Calculated properties

## (0 0 1) U<sub>2</sub>O<sub>2</sub>Te surface [I4/mmm, No. 139], outermost layer a half layer of Te, subsurface U
r²SCAN results
U magnetic moment (topmost sites, within atomic spheres): 2.25 Bohr magnetons

## α-Al<sub>2</sub>O<sub>3</sub> [R-3c, No. 167], complex of N on the O site and Zn on the Al site (N<sub>O</sub>–Zn<sub>Al</sub>)
r²SCAN results
metastable charge-state transition level (+2/+1) referenced to the VBM: 0.71 eV
metastable charge-state transition level (+1/0) referenced to the VBM: 0.45 eV

## orthorhombic Y<sub>2</sub>W<sub>3</sub>O<sub>12</sub>, O self-interstitial (O<sub>i</sub>)
HSE results
charge-state transition level (+2/+1) referenced to the VBM: 0.02 eV
charge-state transition level (+2/+1) under the CBM: 6.13 eV
charge-state transition level (+1/0) referenced to the VBM: 0.99 eV
charge-state transition level (+1/0) under the CBM: 5.16 eV
charge-state transition level (0/-1) referenced to the VBM: 3.64 eV
charge-state transition level (0/-1) under the CBM: 2.51 eV

## (0 1 0) Nd<sub>2</sub>Co(SO<sub>4</sub>)<sub>2</sub>(TeO<sub>3</sub>)<sub>2</sub> surface [P-1, No. 2], outermost layer O, subsurface O and O
r²SCAN+U results
outward relaxation of surface O atoms relative to the slab center: -0.12 angstrom

## NdMgSn [I4/mmm], (110) surface, ending in NdSn over Mg
r²SCAN results
work function φ: 3.81 eV

## Ba0.492Ca0.508O [Fm-3m], random alloy
r²SCAN results
average nearest-neighbor distance d(Ba–O): 2.70 angstrom
average nearest-neighbor distance d(Ca–O): 2.51 angstrom

## (21-34) La<sub>3</sub>MoO<sub>6</sub> surface [R-3, No. 148], outermost layer LaO, subsurface LaO and O, from the bulk band edges
r²SCAN+U results
ionisation energy: 3.27 eV

## Sr3CaRhO6 [R-3c], (10-11) surface, ending in Sr over O
r²SCAN results
work function φ: 3.14 eV